crystal	symmetry	system	theory	remark	result
oxygen vacancy near the a-HfO2/a-InGa3Zn2O8 interface	-	0.2 Å into the amorphous HfO2 from interface 1, total charge +2, reaction: H in the O vacancy + H on a nearby anion → the vacancy + H2	HISS	one path at one site in one model; an end point may not be fully relaxed; the products have a lower arrangement; not checked against measurements	back-reaction barrier, E_b,rev 0.51 eV
coherent interface of C54 TiSi2(001) with Al-terminated α-Al2O3(0001)	-	1 surface cells matched to 1, twisted by 0.1°, Al2O3 under 0.4% and -0.2% strain, shortest axis taken as a and longest as c	PBEsol	the same calculation in r2SCAN missed its lab check; an idealized interface; a lower structure may exist; the interface was relaxed in a higher electronic state; its electronic or magnetic state is unsure	interfacial adhesion energy 1.10 J/m^2; work of separation W_sep without interfacial atom transfer 1.66 J/m^2
oxygen vacancy with incorporated fluorine near the interface of amorphous SiO2 on amorphous InGaZnO4, model 2	-	a-InGaZnO4 side of interface 1, d = 6.6 Å	HISS	one site in one model; a nearby site is lower; a lower state of another sort isn't counted; a lower structure may be missing; not checked against measurements	reaction energy of passivation with F2 as the atomic reservoir, E_F at midgap of amorphous InGaZnO4 (negative if exothermic) -4.21 eV; passivation reaction energy with HF as source and 1/2 H2 as by-product, E_F at mid-gap of amorphous InGaZnO4 (negative if exothermic) -1.17 eV
amorphous HfO2 with 6.7 OH per nm²	-	full inhibitor layer of trimethoxy(propyl)silane (bound by Si(nPr)(OMe)3 + H* → SiC5H13O2* + CH4O), 1.19 nm² cell, 2.5 molecules per nm²	r2SCAN+rVV10	one patch of a glass that a learned potential made	mean Si–O bond distance between adsorbate and surface 1.61 Å; mean O–Hf bond distance between adsorbate and surface 2.52 Å; average Bader partial charge of the largest surface-bound fragment of a molecule 0.82 e; change in the cell's dipole moment from the uninhibited surface (positive if its positive end points outward) 0.37 e Å
Ru(0001), with a quarter layer of O in hcp hollows (2×2)	-	surface Ru atom (bonded to 9 Ru, and to Cl of the adsorbate; 1.2 Å below the adsorbate-free surface's top heavy atom; one of 2 alike) beside the adsorbed product of the step TiCl4 → TiCl3* + Cl*, coverage 0.99 per nm²	r2SCAN+rVV10	the product may have lower forms	minimum bond distance r_min(Ru–Ru) 2.58 Å; maximum bond distance r_max(Ru–Ru) 2.73 Å; Ru(surface)-Cl(adsorbate) bond distance 2.44 Å
clean NiSi(010) slab (Miller indices referred to the Pnma cell with b shortest)	-	C atom (in C4H10Al; bonded to 3 H and C; one of 2 alike) of reacted AlEt3 (split into C4H10Al (on Ni) and C2H5 (on Si)), surface concentration Γ = 0.89 nm⁻²	r2SCAN+rVV10	the thin slab distorts; the surface is metastable, as it has a lower form; other products may be lower	C–H bond length 1.09 Å; r(C-C) 1.53 Å; Δz above the uppermost heavy atom of the adsorbate-free surface 3.5 Å
beta-Ga2O3	C2/m	Mg on Ga's site, charge 0, spin 1/2, on the Ga site with 6 O at a mean 2.00 Å, about C1 symmetry, nucleus: O with 3 Ga at 1.85 to 1.93 Å, 2.78 Å from the atom with the most spin	HSE06	-	¹⁷O A-tensor eigenvalue of smallest magnitude 1.02 MHz; ¹⁷O principal hyperfine coupling constant (middle by magnitude) 1.16 MHz; ¹⁷O HFC principal value A_ii (greatest in magnitude) -14.6 MHz; core spin-polarisation contribution to A_iso(¹⁷O) 4.08 MHz
amorphous InGaZnO4 (cooled at 270 K/ps)	-	Zn atom (bonded to 4 O; 3.76 Å from the defect) at interstitial H (charge -1; as H on metal; nearest metals Zn at 1.6 Å, Ga at 2.4 Å, Ga at 2.6 Å, Zn at 3.3 Å and Zn at 3.4 Å)	LAK on r2SCAN geometries	such values missed their lab check; a learned potential made the glass; usually not the lowest form at this charge; includes a lasting rearrangement of the glass	electric quadrupole interaction constant C_Q(⁶⁷Zn) -25.5 MHz
CH3CH(CH3)OH/Ni(111) adsorption system	-	-	rev-vdW-DF2	this method missed its lab check on binding energies	Gibbs free energy change on adsorption (harmonic) at 200 °C and 10 Pa 0.52 eV; Gibbs free energy change on adsorption (harmonic) at 300 °C and 10 Pa 0.76 eV; Gibbs free energy change on adsorption (harmonic) at 400 °C and 10 Pa 1.01 eV
Cl-Ge(100) surface (2×1, 1 Cl on each dimer atom)	-	etch step (*Ge)2(*GeCl)GeCl + MeOH(g) → (*Ge)2(*GeCl)Ge(OCH3) + HCl(g) (MeOH replacing Cl), 1.28 nm² supercell	r2SCAN+rVV10	its k-points omit Γ, so the gap may be too wide	computed initial thin-slab band gap including surface states 1.32 eV; computed electronic band gap of the thin slab model at the end of the step, including surface states, with any evolved gas removed 1.33 eV
Ru/o-Hf0.5Zr0.5O2/Ru stack in short circuit ((111)-oriented Pca2_1 film, (0001)-oriented metal)	-	6 cation planes thick, ordered alloy, hcp Ru strained to fit the film, abrupt single-domain model, polarization counted from cubic fluorite, with W in place of all the outermost cations and 1 O added for each outermost cation at its top interface, polarized away from the top interface, planes counted from the interface that the polarization points away from	r2SCAN+rVV10	not checked against measurements; the film became distorted at an interface	cation–anion polar displacement along the film normal in cation plane 1 -0.16 Å; cation–anion polar displacement along the film normal in cation plane 2 0.19 Å; cation–anion polar displacement along the film normal in cation plane 3 0.18 Å; cation–anion polar displacement along the film normal in cation plane 4 0.18 Å; cation–anion polar displacement along the film normal in cation plane 5 0.18 Å; cation–anion polar displacement along the film normal in cation plane 6 0.23 Å
perovskite SrTiO3 with 1 Zn for Ti and 2 La for Sr in 8 formula units	-	lowest arrangement found, stress-free, space group P1, pseudocubic axes a ≤ b ≤ c	LDA	not checked against measurements; the cell is polar, so this may be a frozen ferroelectric's response; omits the quantum motion that keeps real SrTiO3 non-polar; includes local shifts around the defects	point-charge polarization with formal ionic charges 8.7 μC cm⁻²
isolated neutral Ne–In diatomic system	-	putative electronic ground state	scalar-relativistic r2SCAN	-	HOMO eigenvalue at an interatomic distance of 3 Å -3.02 eV
the Σ19 (532)[-111] symmetric tilt grain boundary in rock-salt TiN	-	-	PBEsol	not checked against measurements	interfacial work of separation 2.92 J/m^2
Si(NH2)3–N(CH3)2 + H2O (aqueous Si–N cleavage, SiCN cluster model)	-	3 additional explicit water molecules, pure water, associative mechanism	r2SCAN-D4/SMD//B3LYP-D4	this method missed its lab check; ωB97M-V's Si-N barriers are far below those from measured etch rates	Gibbs energy of activation at 25 °C taken as the largest increase from the reactants or any preceding minimum 46.1 kJ mol⁻¹; log10 of the Eyring rate constant per bond (s⁻¹) in pure water at 25 °C 4.7
single-silanol-terminated (101) surface of α-cristobalite SiO2 with a hydroxyl density of 4.9 nm⁻²	-	etch step (*O)3Ti(OH) + HF(g) → (*O)3TiF + H2O(g) (HF replacing OH; Ti in place of the reacting Si atom), 1.63 nm² supercell	r2SCAN+rVV10	-	change in outward dipole moment per cell after the reaction step and removal of any gaseous product, relative to the surface before the step 0.03 e Å
α-SnO	P4/nmm	interstitial Ru	r2SCAN+rVV10	-	d_NN(Ru–O) at q = +2 2.19 Å; d_NN(Ru–O) at q = +1 2.20 Å
gas-phase reaction ReF6 + H2O → ReF5(OH) + HF	-	-	CCSD(T)//PBE0-D3(BJ)	not checked against measurements; spin-orbit coupling is treated only roughly	molar enthalpy of reaction, Δ_rH_m, at 298 K -9.2 kJ mol⁻¹
gaseous TiCl3(NCO)	-	name: trichloro(isocyanato)titanium	ωB97M-V//ωB97X-D3(BJ)	-	E(cation//cation) − E(cation//neutral) -0.43 eV; energy of the relaxed anion relative to the anion at the neutral geometry -0.62 eV
gas-phase formation of WOClF3 and HF from WOF4 and HCl by protonolysis	-	-	transition-state theory with Eckart tunneling on r2SCAN-D4//ωB97X-D3(BJ)	the same calculation in ωB97M-V missed its lab check on rates	base-10 logarithm of the limiting high-pressure rate constant k_∞ in cm³ molecule⁻¹ s⁻¹ at 100 °C -18.9; base-10 logarithm of the limiting high-pressure rate constant k_∞ in cm³ molecule⁻¹ s⁻¹ at 200 °C -17.7; base-10 logarithm of the limiting high-pressure rate constant k_∞ in cm³ molecule⁻¹ s⁻¹ at 300 °C -16.8; base-10 logarithm of the limiting high-pressure rate constant k_∞ in cm³ molecule⁻¹ s⁻¹ at 400 °C -16.2
clean Si(001)-2×1 capped by two atomic layers of Ge	-	reaction PH3(g) → PH2* + H* (dissociative adsorption) at the two atoms of one dimer (bare Ge and bare Ge), surface cell area 2.36 nm²	rev-vdW-DF2//r2SCAN+rVV10	r2SCAN+rVV10 missed its lab check on barriers	activation energy from the adsorbed state 0.98 eV; relative energy of the transition state (zero = separated reactants) 0.13 eV; reverse barrier height E_b,rev 1.31 eV
V_O–S complex near the a-HfO2/a-In2O3 interface	-	a-HfO2 side of interface 1, d = 1.0 Å	r2SCAN	one site in one model; a lower structure may be missing; not checked against measurements	sulfur binding energy (positive when bound, relative to the free atom) for a charge-conserving reaction at q = +2 3.05 eV; sulfur binding energy (positive when bound, relative to the free atom) for E_F at the top of the valence band of amorphous In2O3 3.05 eV; E_bind of S (isolated-atom reference, positive = stable against loss of the atom), E_F at mid-gap of amorphous In2O3 3.05 eV; S binding energy with E_F at the conduction band edge of a-In2O3 (free-atom reference, positive = bound) 3.05 eV
non-crystalline In–Ga–Zn oxide with [In]:[Ga]:[Zn] = 1:4:1	-	H atom (neighbours Ga at 1.57 Å (which has 3 O), Zn at 1.66 Å (4 O); nearest O at 2.24 and 2.65 Å) at an O vacancy holding one H (charge 0; as H on metal; the missing O was bonded to 1 In, 2 Ga and 1 Zn; nearest metals Ga at 1.8 Å, Zn at 2.1 Å, In at 2.3 Å, Ga at 2.5 Å and Ga at 3.5 Å)	LAK on r2SCAN geometries	not checked against measurements; a learned potential made the glass; it may ionize in a larger cell; this form is never the stable one in HSE06	isotropic hyperfine constant A_iso of ¹H 8.6 MHz; ¹H hyperfine interaction along the principal axis of weakest coupling 7.2 MHz; principal hyperfine parameter A_ii of ¹H (second largest in magnitude) 7.3 MHz; largest-magnitude principal value of the ¹H hyperfine tensor 11.3 MHz
H2 on the Si-terminated (111) surface of C54-phase TiSi2	-	-	rev-vdW-DF2	-	change in zero-point vibrational energy (ZPVE) upon adsorption 0.03 eV; net adsorbate charge (Bader partitioning of the electron density) -0.01 e; ΔΦ_ads at an area of 1.36 nm² per adsorbate 0.00 eV; highest-frequency harmonic mode of the adsorbate 4270 cm⁻¹
cation-codoped polar orthorhombic Hf0.5Zr0.5O2 containing Ga (12.5% of cation sites) and Ta (12.5% of cation sites)	-	cell and ions relaxed to zero stress, single Hf12Zr12Ga4Ta4O64 SQS cell	r2SCAN+rVV10	not checked against measurements	unit-cell edge length a 5.268 Å; b lattice parameter 4.978 Å; unit-cell edge c 5.025 Å
dimerized Si(100)-(2×1) with each dimer atom's dangling bond saturated by one H	-	ordered monolayer of the alkene C13H24 (Si-H* + R-CH=CH2 → Si-CH2CH2R*, R = undec-10-enyl), coverage 3.38 molecules nm⁻², 2 per surface cell	rev-vdW-DF2	-	N_gauche in the tails 0 per cell; mean number of adsorbate–substrate bonds 1 per molecule; bond length ⟨r(C_mol–Si_surf)⟩ 1.92 Å
a free-standing (101) film of 8 cation layers cut from polar orthorhombic (Pca21) ZrO2	-	polar axis c, with 5 H2O taken up on each face per 37 Å² cell	LDA on r2SCAN+rVV10 geometries	not checked against measurements	energy of the uncleaved crystal above the bulk monoclinic phase (space group P21/c) 40.1 meV per cation
gas-phase reaction AlH2(Me-amd) → AlH2 + Me-amd	-	Me-amd: N,N'-dimethylacetamidinate	rev-vdW-DF2//PBE0-D3(BJ)	not checked against measurements	298 K enthalpy of reaction 471.9 kJ mol⁻¹
bare 4H-SiC(11-20)	-	etch step CH3F(g) → CH3 (on 1 Si) + F (on 1 Si) (CH3F breaking its C-F bond), surface unit cell of 1.07 nm²	r2SCAN+rVV10	-	Bader charge of the reacting Si atom at the transition state 3.03 e; Bader charge of the reacting C atom at the transition state 0.08 e; Bader charge of the reacting F atom at the transition state -0.79 e
Al3Lu	Pm-3m, no. 221	antisite disorder, degree of long-range order η = 0.74, 1 for perfect order, 0 for a random alloy, no lattice vibrations, isotropic average	r2SCAN + Kubo-Greenwood on PBEsol geometries	not checked against measurements	ρ_0 81.4 μΩ cm
SiI(CH3)3 adsorbed on Cu(111)	-	-	r2SCAN+rVV10//rev-vdW-DF2	the same calculation in rev-vdW-DF2 missed its lab check	ΔE_ads (negative for stable adsorption) -0.85 eV; energy of formation from CH4(g), SiH4(g), HI(g) and H2(g) -1.06 eV
TiO2 (anatase, 16 f.u.) with 1 of the Ti sites occupied by Zn and 1 of the O sites vacant	-	minimum-energy configuration among those sampled, fully optimized, Pm symmetry, axes as in undistorted anatase, ordered a ≤ b	PBEsol	not checked against measurements; the cell is polar, so this may be a frozen ferroelectric's response; includes local shifts around the defects	point-charge polarization with formal ionic charges 2.9 μC cm⁻²